First-principles data

Li10PNCl4 in Pm / GGA-PBE / average distance d_avg from N to the 8 nearest atoms 2.152 Å / average distance d_avg from P to the 8 nearest atoms 2.425 Å